crystal; symmetry; case; theory; remark; result
cerium tin oxide CeSnO₄; R-3m; 1 + 1 superlattice; HSE06 hybrid DFT; -; calculated Eg 3.30 eV
Zn2In2As2SeS; Pm; 1 + 1 superlattice; HSE06 hybrid DFT; -; calculated Eg 0.94 eV
Ti3Sn; Pm-3n; -; r2SCAN+rVV10; -; V/N 17.7 Å3/atom
Sc-Ru-Fe compound Sc₃Ru₂Fe; Cmmm; -; HSE06 hybrid DFT; doubtful: it includes the strain energy of another functional's geometry; ΔEf -0.50 eV/atom
LaYZn2As2O2; P4mm; 1 + 1 superlattice; r2SCAN+rVV10; -; me* 0.24 m₀
MnSeTe; -; sheet, two layers, parallel, Se over Se; r2SCAN+rVV10; doubtful; WF 4.82 eV
Zr-Ru-Rh compound Zr₄RuRh₃; Amm2; -; r2SCAN+D3(BJ); -; V/N 17.6 Å3/atom
Rh10SnPb; Cmmm; 2 + 2 superlattice; BEEF-vdW; doubtful: it includes the strain energy of another functional's geometry; ΔEf -0.03 eV/atom
Sc3BiSbTe; P2/m; 1 + 1 superlattice; PET-OMAD-S (machine-learned potential); -; ΔEf -1.00 eV/atom
ordered Cs₀.₅Rb₀.₅HTe; P2₁/m; 2 + 2 superlattice; r2SCAN meta-GGA; doubtful; me* 0.49 m₀
indium niobium vanadium oxide In₂NbVO₈; Amm2; 1 + 1 superlattice; PBEsol+U; doubtful; directionally averaged hole effective mass (harmonic mean) 1.769 m₀
barium lead bromide BaPbBr; R-3m; -; PBEsol+D3; doubtful: it includes the strain energy of another functional's geometry; ΔEf -1.57 eV/atom